r2SCAN predicts that NiFeZrSi₂ (space group No. 119) has an electrons per atom (filled shells, Si 3p) of 3.1 and a band centre from the Fermi level (filled shells, Si 3p) of -4.08 eV.
r2SCAN gives SnMoV₄ (space group No. 65) an electrons per atom (filled shells, V 3d) of 4.0, a band centre from the Fermi level (filled shells, V 3d) of -1.59 eV, an electrons per atom (filled shells, Mo 4d) of 5.4, a band centre from the Fermi level (filled shells, Mo 4d) of -2.22 eV, an electrons per atom (filled shells, Sn 5s) of 1.3 and a band centre from the Fermi level (filled shells, Sn 5s) of -8.78 eV.
r²SCAN+U gives NpMnCa₂O₆ (space group No. 148) an electrons per atom (filled shells, Mn 3d) of 5.1, a band centre from the valence band top (filled shells, Mn 3d) of -2.83 eV, an electrons per atom (filled shells, Np 6d) of 1.7, a band centre from the valence band top (filled shells, Np 6d) of -4.73 eV, an electrons per atom (filled shells, Np 5f) of 3.6 and a band centre from the valence band top (filled shells, Np 5f) of -2.64 eV.
r2SCAN gives KOsOF4 (space group C2/m) an electrons per atom (filled shells, F 2p) of 5.5 and a band centre from the valence band top (filled shells, F 2p) of -4.63 eV.
r2SCAN predicts that Y6InAl2 (space group Immm) has an electrons per atom (filled shells, Y 4d) of 1.9, a band centre from the Fermi level (filled shells, Y 4d) of -1.24 eV, an electrons per atom (filled shells, In 5s) of 1.2, a band centre from the Fermi level (filled shells, In 5s) of -5.65 eV, an electrons per atom (filled shells, In 5p) of 2.6 and a band centre from the Fermi level (filled shells, In 5p) of -1.69 eV.
r2SCAN gives Ag₃PtSr₂ (space group No. 8) an electrons per atom (filled shells, Pt 5d) of 9.5, a band centre from the Fermi level (filled shells, Pt 5d) of -2.27 eV, an electrons per atom (filled shells, Ag 4d) of 9.9 and a band centre from the Fermi level (filled shells, Ag 4d) of -4.83 eV.
r2SCAN predicts that In₄ZnLa₅ (space group No. 123) has an electrons per atom (filled shells, In 5s) of 1.2, a band centre from the Fermi level (filled shells, In 5s) of -5.26 eV, an electrons per atom (filled shells, In 5p) of 2.0 and a band centre from the Fermi level (filled shells, In 5p) of -1.36 eV.
r²SCAN+rVV10 gives C₂₄H₃₆N₂O₄S₂ (space group No. 2) an electrons per atom (filled shells, C 2p) of 3.0, a band centre from the valence band top (filled shells, C 2p) of -4.47 eV, an electrons per atom (filled shells, H 1s) of 0.7, a band centre from the valence band top (filled shells, H 1s) of -4.95 eV, an electrons per atom (filled shells, O 2p) of 4.8 and a band centre from the valence band top (filled shells, O 2p) of -3.22 eV.
r2SCAN gives HfZrBiAs (space group P-3m1) an electrons per atom (filled shells, Hf 5d) of 3.1, a band centre from the Fermi level (filled shells, Hf 5d) of -2.83 eV, an electrons per atom (filled shells, Zr 4d) of 3.1, a band centre from the Fermi level (filled shells, Zr 4d) of -2.59 eV, an electrons per atom (filled shells, Bi 6s) of 1.6 and a band centre from the Fermi level (filled shells, Bi 6s) of -11.34 eV.
r2SCAN predicts that RbOH (space group No. 36) has an electrons per atom (filled shells, Rb 4p) of 6.0, a band centre from the valence band top (filled shells, Rb 4p) of -9.46 eV, an electrons per atom (filled shells, O 2p) of 5.2, a band centre from the valence band top (filled shells, O 2p) of -1.25 eV, an electrons per atom (filled shells, H 1s) of 0.3 and a band centre from the valence band top (filled shells, H 1s) of -4.09 eV.
r2SCAN gives Ga₂CuIr (space group No. 67) an electrons per atom (filled shells, Ir 5d) of 8.1, a band centre from the Fermi level (filled shells, Ir 5d) of -3.67 eV, an electrons per atom (filled shells, Cu 3d) of 9.7, a band centre from the Fermi level (filled shells, Cu 3d) of -3.87 eV, an electrons per atom (filled shells, Ga 4s) of 1.1 and a band centre from the Fermi level (filled shells, Ga 4s) of -8.04 eV.
r2SCAN gives Co₃Ta (space group No. 139) an electrons per atom (filled shells, Ta 5d) of 4.1, a band centre from the Fermi level (filled shells, Ta 5d) of -3.41 eV, an electrons per atom (filled shells, Co 3d) of 7.8 and a band centre from the Fermi level (filled shells, Co 3d) of -2.37 eV.
r2SCAN predicts that AgAuCr2Se4 (space group P-6m2) has an electrons per atom (filled shells, Ag 4d) of 9.8, a band centre from the valence band top (filled shells, Ag 4d) of -4.13 eV, an electrons per atom (filled shells, Au 5d) of 9.6, a band centre from the valence band top (filled shells, Au 5d) of -3.20 eV, an electrons per atom (filled shells, Cr 3d) of 4.7 and a band centre from the valence band top (filled shells, Cr 3d) of -2.43 eV.
r2SCAN predicts that Ga₃IrNb₂ (space group No. 194) has an electrons per atom (filled shells, Nb 4d) of 4.3, a band centre from the Fermi level (filled shells, Nb 4d) of -2.05 eV, an electrons per atom (filled shells, Ir 5d) of 8.0, a band centre from the Fermi level (filled shells, Ir 5d) of -3.32 eV, an electrons per atom (filled shells, Ga 4s) of 0.9 and a band centre from the Fermi level (filled shells, Ga 4s) of -7.84 eV.
r²SCAN+rVV10 gives HgTl₂Ge₂Cl₆ (space group No. 2) an electrons per atom (filled shells, Tl 6s) of 1.9, a band centre from the valence band top (filled shells, Tl 6s) of -4.18 eV, an electrons per atom (filled shells, Tl 6p) of 0.8, an electrons per atom (filled shells, Hg 5d) of 10, a band centre from the valence band top (filled shells, Hg 5d) of -5.38 eV and an electrons per atom (filled shells, Ge 4s) of 1.8.
r2SCAN gives Hf2TiNi3PdAs4 (space group Pm) an electrons per atom (filled shells, Hf 5d) of 3.2, a band centre from the Fermi level (filled shells, Hf 5d) of -3.31 eV, an electrons per atom (filled shells, Ti 3d) of 3.0, a band centre from the Fermi level (filled shells, Ti 3d) of -2.39 eV, an electrons per atom (filled shells, Ni 3d) of 8.9 and a band centre from the Fermi level (filled shells, Ni 3d) of -2.25 eV.
r2SCAN predicts that InNi₂U₂ (space group No. 127) has an electrons per atom (filled shells, In 5s) of 1.0, a band centre from the Fermi level (filled shells, In 5s) of -5.77 eV, an electrons per atom (filled shells, In 5p) of 1.9 and a band centre from the Fermi level (filled shells, In 5p) of -2.29 eV.
r²SCAN+rVV10 gives Cs3Te2S (space group P-62m) an electrons per atom (filled shells, Cs 5p) of 6.0, a band centre from the valence band top (filled shells, Cs 5p) of -8.60 eV, an electrons per atom (filled shells, Te 5s) of 1.8, a band centre from the valence band top (filled shells, Te 5s) of -10.09 eV, an electrons per atom (filled shells, Te 5p) of 4.8 and a band centre from the valence band top (filled shells, Te 5p) of -1.38 eV.
r²SCAN+U+rVV10 gives Mn₂Ag₃Br₈ (space group No. 12) an electrons per atom (filled shells, Ag 4d) of 9.8, a band centre from the Fermi level (filled shells, Ag 4d) of -2.67 eV, an electrons per atom (filled shells, Mn 3d) of 5.2, a band centre from the Fermi level (filled shells, Mn 3d) of -3.55 eV, an electrons per atom (filled shells, Br 4p) of 5.5 and a band centre from the Fermi level (filled shells, Br 4p) of -2.46 eV.
r²SCAN+rVV10 gives Zn₂Y₅Te₂ (space group No. 64) an electrons per atom (filled shells, Te 5p) of 4.5 and a band centre from the Fermi level (filled shells, Te 5p) of -4.28 eV.
r²SCAN+rVV10 gives RbAg2BrCl2 (space group P21/m) an electrons per atom (filled shells, Rb 4p) of 6.0, a band centre from the valence band top (filled shells, Rb 4p) of -9.32 eV, an electrons per atom (filled shells, Ag 4d) of 9.9, a band centre from the valence band top (filled shells, Ag 4d) of -2.28 eV, an electrons per atom (filled shells, Br 4p) of 5.5 and a band centre from the valence band top (filled shells, Br 4p) of -2.19 eV.
r2SCAN gives Y2Pd9Pt (space group P4/mmm) an electrons per atom (filled shells, Y 4d) of 1.9, a band centre from the Fermi level (filled shells, Y 4d) of -2.87 eV, an electrons per atom (filled shells, Pd 4d) of 9.3, a band centre from the Fermi level (filled shells, Pd 4d) of -2.55 eV, an electrons per atom (filled shells, Pt 5d) of 9.0 and a band centre from the Fermi level (filled shells, Pt 5d) of -2.59 eV.
r2SCAN predicts that GaZnCu₂S₄ (space group No. 121) has an electrons per atom (filled shells, Ga 4p) of 1.7, an electrons per atom (filled shells, S 3p) of 4.9 and a band centre from the Fermi level (filled shells, S 3p) of -3.55 eV.
r²SCAN+U gives Ti₂GdO₅ (space group No. 55) an electrons per atom (filled shells, Gd 5d) of 1.1, a band centre from the valence band top (filled shells, Gd 5d) of -5.64 eV, an electrons per atom (filled shells, Gd 4f) of 7.1, a band centre from the valence band top (filled shells, Gd 4f) of -5.61 eV, an electrons per atom (filled shells, Ti 3d) of 2.0 and a band centre from the valence band top (filled shells, Ti 3d) of -5.02 eV.
r²SCAN+rVV10 predicts that SnNp₃Cs₃S₈ (space group No. 166) has an electrons per atom (filled shells, Cs 5p) of 6.0, a band centre from the Fermi level (filled shells, Cs 5p) of -9.43 eV, an electrons per atom (filled shells, Np 6d) of 2.0, an electrons per atom (filled shells, Np 5f) of 4.1, a band centre from the Fermi level (filled shells, Np 5f) of -0.93 eV and an electrons per atom (filled shells, Sn 5s) of 1.5.
r²SCAN+U+rVV10 gives C4H8CuN2O6 (space group P21/c) an electrons per atom (filled shells, C 2p) of 2.0, a band centre from the valence band top (filled shells, C 2p) of -6.21 eV, an electrons per atom (filled shells, O 2p) of 4.7 and a band centre from the valence band top (filled shells, O 2p) of -3.58 eV.
r2SCAN gives Cu5As (space group Cmmm) an electrons per atom (filled shells, Cu 3d) of 9.8, a band centre from the Fermi level (filled shells, Cu 3d) of -3.10 eV, an electrons per atom (filled shells, As 4s) of 1.8, a band centre from the Fermi level (filled shells, As 4s) of -11.51 eV, an electrons per atom (filled shells, As 4p) of 4.1 and a band centre from the Fermi level (filled shells, As 4p) of -4.60 eV.
r2SCAN predicts that Sn₄IrRhBa₂ (space group No. 38) has an electrons per atom (filled shells, Sn 5s) of 1.5, a band centre from the Fermi level (filled shells, Sn 5s) of -7.34 eV, an electrons per atom (filled shells, Sn 5p) of 2.9 and a band centre from the Fermi level (filled shells, Sn 5p) of -2.77 eV.
r2SCAN predicts that alpha-RbN3 (space group I4/mcm) has an electrons per atom (filled shells, Rb 4p) of 6.0, a band centre from the valence band top (filled shells, Rb 4p) of -9.64 eV, an electrons per atom (filled shells, N 2p) of 3.3 and a band centre from the valence band top (filled shells, N 2p) of -3.96 eV.
r2SCAN predicts that CoLa₃Si₂ (space group No. 62) has an electrons per atom (filled shells, La 5d) of 2.2, a band centre from the Fermi level (filled shells, La 5d) of -1.93 eV, an electrons per atom (filled shells, La 4f) of 0.2, a band centre from the Fermi level (filled shells, La 4f) of -1.30 eV, an electrons per atom (filled shells, Co 3d) of 7.8 and a band centre from the Fermi level (filled shells, Co 3d) of -1.72 eV.
r²SCAN+rVV10 gives Ag₂TlKCl₆ (space group No. 146) an electrons per atom (filled shells, K 3p) of 6.0, a band centre from the valence band top (filled shells, K 3p) of -12.54 eV, an electrons per atom (filled shells, Tl 6s) of 1.1, a band centre from the valence band top (filled shells, Tl 6s) of -6.94 eV, an electrons per atom (filled shells, Tl 6p) of 1.3 and an electrons per atom (filled shells, Ag 4d) of 9.9.
r²SCAN+rVV10 predicts that LiRbCsI₃ (space group No. 63) has an electrons per atom (filled shells, Cs 5p) of 6.0, a band centre from the valence band top (filled shells, Cs 5p) of -7.33 eV, an electrons per atom (filled shells, Rb 4p) of 6.0, a band centre from the valence band top (filled shells, Rb 4p) of -9.98 eV, an electrons per atom (filled shells, I 5p) of 5.7 and a band centre from the valence band top (filled shells, I 5p) of -0.95 eV.